r2SCAN+U gives WLaBa₂O₆ [P2₁/c] a bulk modulus B of 127 GPa.

DFT (r2SCAN) predicts that Sn₂SrSb₂As₄ [P3m1] has a bulk modulus B of 42 GPa.